Calculated properties

| Compound | Symmetry | System | Functional | Result |
|---|---|---|---|---|
| Heusler Co2MnSi | - | (1 1 0) surface plane | r2SCAN | E_surf 2.41 J/m^2 |
| FeSi-type RuSi | - | substrate: GaN(0001) | r2SCAN | misfit strain for the best simple lattice match to GaN(0001) 4.3 %; strain ε of the best symmetry-retaining coincidence lattice with GaN(0001) 4.3 %; misfit strain for the best simple symmetry-preserving match to GaN(0001) 4.3 %; minimum matching area on GaN(0001) within 2% lattice mismatch 114 Å² |
| hexagonal TiVGaN | P63mc, No. 186 | double counting: fixed, bands: r2scan, kelvin: 600 | r2SCAN+DMFT at 600 K with a fixed double counting, paramagnetic | energy gap from paramagnetic DMFT 0.0 eV; DMFT quasiparticle mass enhancement m*/mb 1.31; Sommerfeld constant per formula unit calculated within DMFT 6.7 mJ/(mol K²); max. long-lived local moment mz (DMFT, PM phase) 0.30 Bohr magnetons; largest equal-time local moment along one axis in DMFT 1.84 Bohr magnetons |
| orthorhombic KAuTl4 | Pmma, No. 51 | - | r2SCAN | net magnetization 0.00 μB per atom |
| triclinic InSbO4·H2O | P-1, No. 2 | - | derived from the RPA on the volume (on r2SCAN's orbitals) | density calculated in the random-phase approximation 4.859 g/cm^3 |
| reedmergnerite (NaSi3BO8) | - | - | HSE06 | calculated minimum direct energy gap 7.39 eV |
| monoclinic Sr3(SeO3)2Cl2 | C2, No. 5 | - | diffusion Monte Carlo on cohesion (with LDA's fixed nodes, against r2SCAN) | change in cohesive energy on going from DFT to diffusion QMC -0.05 eV/atom |
| cubic perovskite SrCrO3 | - | - | r2SCAN+DMFT at 600 K, paramagnetic | equal-time local moment from DMFT 2.248 Bohr magnetons; local magnetic moment at long times in dynamical mean-field theory 1.66 Bohr magnetons; energy gap from paramagnetic DMFT 0.0 eV |